First-principles data

When the (10-1) surface of AgHgPS4 (Pc) (ending in S over 2 S, from the bulk band edges) is calculated with r²SCAN, the ionization potential is 6.47 eV.

When a CsCl-type BaS(110) slab (BaS termination above BaS) is calculated with r2SCAN+rVV10, the filled surface states above valence top is 0.50 eV and the tensile surface stress averaged over directions is 1.0 N/m.

When K on Ba's site in BaCa5Te6 (C2/m) is calculated with DD-RSH-CAM, the transition level above valence band (0/-1) is 0.05 eV and the transition level below conduction band (0/-1) is 2.64 eV.

When a dilute solid solution of manganese in Pt$_2$Te$_3$ (R$\bar{3}$m) is calculated with r2SCAN+rVV10 (remark: it replaces Pt), the heat of solution at saturation is 1.12 eV, the change of volume is -0.1 Å³ per solute atom and the solute moment is 3.6 μB.

When a cobalt vacancy defect in Sr$_3$Co(CN)$_3$ (P6$_3$/m) (under the most favorable growth conditions for the defect) is calculated with r2SCAN with HSE06 band edges (remark: further charges may be stable), the formation energy with Fermi level at valence band top (charge +3) is 2.19 eV, the formation energy with Fermi level at valence band top (charge +2) is 2.20 eV and the formation energy with Fermi level at valence band top (charge +1) is 2.28 eV.

When a Rb$_2$AgVS$_4$(011) slab (Fddd) (Rb termination above S, from the bulk band edges) is calculated with r2SCAN+rVV10, the ionization potential is 4.14 eV.

We ran HSE06 on Mn$_2$Se$_3$S (P$\bar{3}$m1) and found that its calculated layer band gap is 0.00 eV.

When a neutral La vacancy in Ba4La2RuSbO12 (C2/m) (La-rich) is calculated with r²SCAN, the defect formation energy is 10.96 eV.

When a La$_2$Zr$_2$O$_7$(010) slab (C2/m) (La termination above 2 O) is calculated with r²SCAN, the surface energy is 1.06 J/m².

When germanium-site antimony in layered monoclinic GeSe$_2$ (Wyckoff site 4e at 0.16, 0.5, 0.3, growth conditions giving the lowest defect formation energy) is calculated with r2SCAN+rVV10 with HSE06 band edges, the formation energy with Fermi level at valence band top (charge +1) is -0.07 eV, the formation energy with Fermi level at valence band top (charge 0) is 0.95 eV and the formation energy with Fermi level at valence band top (charge -1) is 2.46 eV.

We ran r²SCAN on a configurationally random alloy of BaIr$_{0.25}$Rh$_{0.75}$In$_2$ (Cmcm) and found that its mixing energy is 1.2 meV/atom, its interaction parameter is 0.026 eV per shared site, its density is 7.79 g/cm³ and its volume above Vegard's law is 0.1 %.

When an AgCu$_2$SbSe$_4$(001) slab (I$\bar{4}$2m) (half a layer of Cu termination above 2 Se) is calculated with r²SCAN, the tensile surface stress averaged over directions is 0.1 N/m.

When a dilute Si solute in DyNi2Ga3 (P6/mmm) is calculated with r²SCAN (remark: it replaces Ga; with a chemical potential of -0.51 eV for the replaced atom), the heat of solution from its element is -0.60 eV.

When InVI$_4$ (C2/m) is calculated with r2SCAN+U+rVV10, the sizes of spin moments (with spin-orbit coupling, In) is 0.17 μB, the sizes of spin moments (with spin-orbit coupling, V) is 2.64 μB and the net spin moment (with spin-orbit coupling) is 2.35 μB per formula unit.

When the (100) surface of InSbS (C2/m) (ending in S over Sb, from the bulk band edges) is calculated with r2SCAN+rVV10, the electron affinity is 4.00 eV.

When Ce on Na's site in Na3OCl (Pm-3m) is calculated with r2SCAN with HSE06 band edges (remark: further charges may be stable), the emission width at 300 K (electron capture at charge +3) is 0.80 eV.